Computed values

compound & space group & functional & remark & DOS within ~0.4 eV of E$_{F}$ [states/eV per atom] & spin polarization near E$_{F}$ [%] & maximum local spin moment [μ_B] \\
\hline
BaSrCaRuO6 & F-43m & OFR2 & not the ground state & 0.356 & 77.35 & 1.273 \\